[r²SCAN+rVV10] tetragonal CaRh2Al2 in P4/mbm, (100)-oriented surface, 7.4 Å film: density of electronic states g(E) within roughly 0.2 eV on either side of the Fermi level = 0.430 states/eV per atom
[DFT-LDA] In5Ge, (010) film, about 8 Å thick: density of electronic states g(E) within roughly 0.2 eV on either side of the Fermi level = 0.473 states/eV per atom
[r2SCAN meta-GGA] PdAl in P213, (110) surface, 6.9 Å film: density of electronic states g(E) within roughly 0.2 eV on either side of the Fermi level = 0.405 states/eV per atom
[vdW-DF-cx] Mg2Ga2Al3 in C2/m, (100) surface, 9.5 Å film: density of electronic states g(E) within roughly 0.2 eV on either side of the Fermi level = 0.271 states/eV per atom
[r2SCAN meta-GGA] orthorhombic V5Ni in Cmmm, (010)-oriented surface, 6.0 Å film: density of electronic states g(E) within roughly 0.2 eV on either side of the Fermi level = 1.902 states/eV per atom
[SG4] orthorhombic Pd2B in Pnnm, (010)-oriented surface, 12.7 Å film: density of electronic states g(E) within roughly 0.2 eV on either side of the Fermi level = 0.303 states/eV per atom
[HSE06 hybrid DFT] trigonal MgYNi2Si2 in P-3m1, (11-20)-oriented surface, 4.0 Å film: density of electronic states g(E) within roughly 0.2 eV on either side of the Fermi level = 0.500 states/eV per atom
[r²SCAN+rVV10] La3Rh2AgIn3 in P-62m: density of electronic states g(E) within roughly 0.2 eV on either side of the Fermi level = 0.691 states/eV per atom
[r2SCAN meta-GGA] tetragonal Ca3Zn2Ga in P4/mmm, (110)-oriented surface, 7.6 Å film (remark: doubtful): density of electronic states g(E) within roughly 0.2 eV on either side of the Fermi level = 0.793 states/eV per atom
[DFT (PBEsol)] orthorhombic Ti2NbPt3 in Imma, (001)-oriented surface, 17.7 Å film: density of electronic states g(E) within roughly 0.2 eV on either side of the Fermi level = 0.980 states/eV per atom, highest spin moment of any atom = 0.016 μB
[r²SCAN+SOC] monoclinic PdAu4In in C2/m, (100)-oriented surface, 13.0 Å film: density of electronic states g(E) within roughly 0.2 eV on either side of the Fermi level = 0.350 states/eV per atom
[r2SCAN meta-GGA] tetragonal Ti3MoRh2 in P4/mmm, (110)-oriented surface, 6.6 Å film: density of electronic states g(E) within roughly 0.2 eV on either side of the Fermi level = 0.942 states/eV per atom